Simulation summary

RPBE run on rock-salt TaC (Fm-3m), Ga on Ta's site (remark: not checked against measurements) finished: isotropic elastic dipole (positive for lattice expansion) = -0.8 eV
ωB97M-V/SMD//B3LYP-D4 run on third intermediate in the aqueous oxidation of the In-P bond of In(OH)2(H2O)-PH2 (a cluster model of InP) by HO2⁻, 3 further explicit waters, etchant at 1 mol/L, multistep oxidation; at this point: with the bond whole and a new group other than water on the metal after the oxidant has split finished: In-P WBO (bond to leaving group) = 0.41, q_IAO(central In) = 1.43 e, leaving P atom charge (IAO) = 0.70 e
DFT-r2SCAN run on a-InGaZnO4, Zn atom (bonded to 4 O; 3.85 Å from the defect) at an O vacancy holding one H (charge -1; as H on metal; the missing O was bonded to 2 In and 2 Zn; nearest metals In at 2.0 Å, Zn at 2.0 Å, In at 2.5 Å, Zn at 2.8 Å and Ga at 3.6 Å) (remark: such values missed their lab check; a learned potential made the glass; it may ionize in a larger cell; metals trap two of the electrons, and in HSE06 such forms are almost never as stable as charge +1) finished: zinc-67 quadrupolar coupling C_Q = 30.1 MHz, quadrupolar asymmetry parameter ηQ = 0.32
RPBE//r2SCAN+rVV10 run on hydroxylated m-ZrO2(-111), OH_br density = 4.5 nm⁻² (br = bridging), reaction OH* + MeSO3H → O3SMe* + H2O (surface group's replacement), 1.33 nm² supercell (remark: not checked against measurements; the product isn't quite the equation's) finished: reaction energy after desorption of the gaseous product, relative to the separated reactants = -0.93 eV, reaction energy ΔE, separated reactants → adsorbed products (before desorption) = -0.85 eV, desorption energy of the volatile product = -0.08 eV
HSE06 on r2SCAN geometries run on amorphous Ga-Zn-O with Ga:Zn = 1:2, O atom (bonded to 4 Zn; 3.05 Å from the defect) at an O vacancy (charge 0; the missing O was bonded to 4 Zn; nearest metals Zn at 1.5 Å, Zn at 1.5 Å, Zn at 1.8 Å, Ga at 2.9 Å and Zn at 3.0 Å) (remark: such values missed their lab check; a learned potential made the glass) finished: ¹⁷O quadrupolar coupling constant C_Q = -2.92 MHz
rev-vdW-DF2 run on the sublimation Nb2I10(s) → Nb2I10(g), molecular crystal, space group P-1, 1 formula unit per primitive cell (remark: this method missed its lab check on differences between like compounds; probably too high, as the crystal has no thermal expansion or disorder; the crystal's vibrations may need more k-points) finished: molar entropy of sublimation at T = 298 K and p = 1 bar = 230 J/(mol K)
RPBE//rev-vdW-DF2 run on atomic H adsorbed on Ir(111) precovered with 3.9 F per nm², 1.03 nm² cell (remark: the same calculation in rev-vdW-DF2 missed its lab check on clean surfaces) finished: formation energy referenced to gas-phase H2 = -0.34 eV, adsorption energy difference from the bare surface (positive if weaker) = 0.04 eV
PBEsol + Landauer transport run on Σ13 (320)[001] symmetric tilt grain boundary in rock-salt ZrN (remark: the same calculation in r2SCAN missed its lab check on pure metals' clean boundaries) finished: resistance-area product = 0.896 fΩ m², electron reflection coefficient R (mean) = 50.2 %, ballistic Landauer conductance per unit area = 0.5605 ×10¹⁵ S/m²
ωB97M(2)//PBE0-D3(BJ) run on gas-phase reaction SiEt4 + H2S → SiEt3(SH) + C2H6 (remark: not checked against measurements) finished: reaction enthalpy at 298 K = -71.5 kJ mol⁻¹
PBEsol (partly with r2SCAN force constants) + T-matrix and Boltzmann transport run on zinc-blende SiC, Cu substitutional on C (Cu_C), q = +3, Cu relaxed into a vacancy–Cu_i-like complex, phonon–electron scattering omitted, n_def = 1 × 10^20 cm^-3 (remark: the same calculation in r2SCAN missed its lab check on dopants that give free carriers; from a small supercell, whose images affect the defect strongly) finished: average mass-only phonon-defect scattering rate at 2 THz = 0.29 ns⁻¹, average mass-only phonon-defect scattering rate at 3 THz = 1.9 ns⁻¹, average mass-only phonon-defect scattering rate at 4 THz = 9.0 ns⁻¹, average mass-only phonon-defect scattering rate at 6 THz = 140 ns⁻¹, average mass-only phonon-defect scattering rate at 8 THz = 95 ns⁻¹, average mass-only phonon-defect scattering rate at 12 THz = 57 ns⁻¹
r2SCAN on HSE06 geometries run on low quartz (SiO2), Cu–C complex (Cu_i–C_O), charge +1, spin 1, about C1 symmetry, nucleus: Cu with 1 C at 1.90 Å and 3 O at 2.05 to 2.11 Å, part of the defect, 1.9 Å from the atom with the most spin (remark: not checked against measurements; the ground state is unsure) finished: e²Qq/h for ⁶³Cu = -40.9 MHz
LAK run on LaAuAl3 (I4mm), r2SCAN structure finished: ρλ along the a axis at constant λ = 22.2 ×10⁻¹⁶ Ω m², ρ₀λ product along c (constant mean free path approximation) = 23.7 ×10⁻¹⁶ Ω m², ρλ (constant λ, from direction-averaged σ) = 22.7 ×10⁻¹⁶ Ω m²
ωB97M-V//PBE0-D3(BJ) run on gas-phase reaction CH2CCHCCH → CHCCHCCH + H (remark: not checked against measurements) finished: reaction enthalpy at 298 K = 359.2 kJ mol⁻¹
DFT-r2SCAN run on Ru vacancy on CsCl-structured RuAl(111) with Al termination, most stable bulk-truncated termination (remark: this method missed its lab check on pure metals' adatoms; this ideal face wouldn't be stable in equilibrium; uses lower magnetic states in which it wasn't relaxed) finished: activation energy for migration = 2.05 eV
DFT-HSE06 run on hexagonal La2O3, interstitial N (N_i), ground-state configuration along the migration path (remark: not checked against measurements) finished: lowest principal value of the force dipole tensor at defect charge q = -3, Fermi level at the top of the valence band (positive when it dilates the crystal) = 9.5 eV, elastic dipole tensor, middle principal component, q = -3, EF at VBM, positive if the defect expands the lattice = 16.9 eV, largest elastic dipole eigenvalue at charge -3, Fermi energy at the valence-band maximum (positive if the lattice expands) = 16.9 eV
PBE0-D3(BJ)/SMD//B3LYP-D4 run on water-induced Si–O bond scission in aqueous Si(OSiH3)(OH)F-OSiH3 (a molecular model of SiO2), alternative associative route rather than the lowest found, in neat water with 3 additional explicit waters (remark: this method missed its lab check) finished: effective activation Gibbs energy at 25 °C (maximum rise above the lowest preceding minimum, reactants included) = 61.1 kJ mol⁻¹
HISS + transition-state theory with r2SCAN prefactors run on an O vacancy in amorphous In-Ga-Zn oxide (In:Ga:Zn = 2:1:1), 171-atom sample no. 3 (remark: a learned potential made the glass; not checked against measurements; the highest saddle's energy is only estimated) finished: log D (base 10, D in cm²/s) for the +2 charge state at 100 °C = -20.0, log D (base 10, D in cm²/s) for the +2 charge state at 200 °C = -15.7, log D (base 10, D in cm²/s) for the +2 charge state at 300 °C = -12.9, log D (base 10, D in cm²/s) for the +2 charge state at 400 °C = -11.0
HSE06 ΔSCF on r2SCAN geometries run on a-InGaZnO (In:Ga:Zn = 3:1:1), In atom (with a share of the trapped electrons; neighbours O at 2.14, 2.17, 2.20 and 2.34 Å; nearest metal Ga at 2.73 Å; 1.45 Å from the defect) at an O vacancy (charge 0; the missing O was bonded to 2 In, 1 Ga and 1 Zn; nearest metals In at 1.4 Å, Ga at 1.7 Å, Zn at 2.5 Å, In at 2.5 Å and In at 3.7 Å) (remark: not checked against measurements; a learned potential made the glass) finished: In 3d chemical shift in binding energy, referenced to the average of all In sites in the defect-free film = -0.24 eV
DFT-r2SCAN run on intact Zn–O bond near the amorphous Al2O3/amorphous InGaZn4O7 interface, 0.2 Å into the amorphous Al2O3 from interface 1, total charge 0, reaction: among the atoms of Zn-O + HF, a step that breaks Zn-O, O-H, O-Al, Al-O, Al-O, Al-O, Al-O and F-H and forms Ga-O, O-Al, O-Al, O-Al, Al-O, Al-F, Al-O, Al-O, Al-O, Al-F, Al-O and O-H (remark: one path at one site in one model; an end point may not be fully relaxed; the path dips below its start; the products have a lower arrangement; not checked against measurements) finished: energy of reaction (final minus initial state) = -0.50 eV
scalar-relativistic Hartree-Fock run on an isolated pair of neutral Kr and Rh atoms, lowest electronic state found, classical scattering by the repulsive part of the potential, by centre-of-mass energy (remark: not checked against measurements) finished: transport cross section at 100 eV = 4.72 Å², transport cross section at 300 eV = 3.02 Å², transport cross section at 1000 eV = 1.67 Å², transport cross section at 3000 eV = 0.869 Å²
DFT-r2SCAN run on C (No. 227), F at a substitutional site (F_C), charge state -1, 2 unpaired electrons finished: distance between F and its nearest C neighbour = 1.34 angstrom, spring constant for stretching between fluorine and the closest carbon atom = 25.7 eV/Å², interatomic distance r between F and its 2nd–4th closest C atoms = 2.02 angstrom, F–C stretching force constant for the 2nd to 4th nearest C atoms = 8.2 eV/Å²
transition-state theory on optB88-vdW//r2SCAN+rVV10 run on bare Ru(0001), reaction AlCl3 → AlCl2* + Cl* at a full inhibitor layer of aniline (bound by aniline → C6H6N* + ½ H2; 1.9 per nm²), less one molecule per cell,, 1.57 nm² cell, gas at 10 Pa (remark: not checked against measurements; the product can fall back, so it assumes a further step that takes 1 s; with estimated vibrations) finished: log10 of the net rate per site in s⁻¹ at 150 °C, ignoring competing reactions = 3.5, log10 of the net rate per site in s⁻¹ at 250 °C, ignoring competing reactions = 3.0, log10 of the net rate per site in s⁻¹ at 350 °C, ignoring competing reactions = 2.6
rev-vdW-DF2 run on substitutional Mo at a site 2.2 Å below the Ta(110) surface (remark: this method missed its lab check on pure metals) finished: substitution energy of Mo for Ta relative to bulk Mo and bulk Ta = -0.30 eV, ΔE_seg (this site minus the equivalent site at 4.6 Å depth) = 0.08 eV
r2SCAN+rVV10 run on bilayer of MoSSe (Se-Mo-S from the bottom) on MoSe2 midway between AbA BcB and AbA CaC stacking, bottom-up stacking notation, uppercase anions, strained into a commensurate 1×1 cell (remark: not checked against measurements) finished: relative energy with respect to AbA BcB stacking = 13.82 meV per unit cell, interlayer spacing d (between the facing atomic planes) = 3.389 angstrom, potential step (top vacuum minus bottom vacuum) = -728.8 mV
PW6B95-D3(BJ)//ωB97X-D3(BJ) run on product complex (PC) for the silylation Al(CH3)2Cl(g) + SiHCl3(g) → Al(SiCl3)(CH3)2(g) + HCl(g), S = 0 (remark: not checked against measurements) finished: H_rel (298 K, separated reactants as zero) = 108.7 kJ mol⁻¹
DFT-HSE06 run on w-Al0.75Sc0.25N:Lu with Lu at 12.5% of cation sites, relaxed lattice parameters and positions (zero stress), one Al30Sc12Lu6N48 SQS, no configurational averaging (remark: the same calculation in r2SCAN+rVV10 missed its lab check) finished: thickness coupling coefficient kt² = 22.6 %
LAK on r2SCAN geometries run on a-InGaZnO (In:Ga:Zn = 4:2:3), O atom (bonded to 1 In and 2 Zn; to 1 In and 3 Zn without the defect; 2.95 Å from the defect) at an O vacancy holding two H (charge +2; as one H on metal and a hydroxyl; the missing O was bonded to 3 In and 1 Zn; nearest metals In at 2.0 Å, Zn at 2.1 Å, In at 2.3 Å, In at 2.7 Å and Ga at 3.1 Å) (remark: such values missed their lab check; a learned potential made the glass) finished: ¹⁷O quadrupolar coupling constant C_Q = 3.73 MHz
r2SCAN+rVV10 with PBEsol's Born charges and ε∞ run on anatase TiO2 with 1 Te for Ti in 16 formula units, stress-free, space group C2, the ideal anatase cell's axes a ≤ b, single domain at 0 K and fixed strain (remark: this method missed its lab check; functionals give different space groups; the gap is narrow, which makes responses unsure) finished: minimum principal static relative permittivity = 37.0, second-largest eigenvalue of the total (electronic + ionic) dielectric tensor = 69.6, static dielectric constant κ along the highest-permittivity principal axis = 88.3
ωB97M-V//PBE0-D3(BJ) run on gaseous MoF finished: spin multiplicity of the ground state = 6
optB88-vdW//rev-vdW-DF2 run on Al(CH3)2BrCl* + TaBr4* → Ta(CH3)Br4* + Al(CH3)BrCl* on Al3Ta(110) (Al termination) (remark: this method puts whole depositions too far uphill) finished: ΔE of reaction with adsorbates at infinite separation = 0.61 eV
r2SCAN+rVV10 run on a rearranged form of bare monoclinic HfO2(001), after adsorbing 5.7 HF per nm², 1.05 nm² cell (remark: a rebuilt layer, which a real surface needn't reach; from a provisional projection) finished: ICOHP_avg,before of retained O–Hf back bonds for surface O that ends up bonded to 1 added H = -7.19 eV, avg. ICOHP (O–Hf back bonds, intact), after modification, surface O bound to 1 added H = -4.66 eV
r2SCAN + T-matrix and Boltzmann transport run on corundum-type Ga2O3, P substitutional on O (P_O), q = -1, defect density 1×10²⁰ cm⁻³, without phonon-carrier scattering, orientational average (remark: this method missed its lab check on dopants that give free carriers; the defect's scattering is probably a little low) finished: lattice thermal conductivity at 300 K with defect scattering from force-constant changes only = 12.7 W/m-K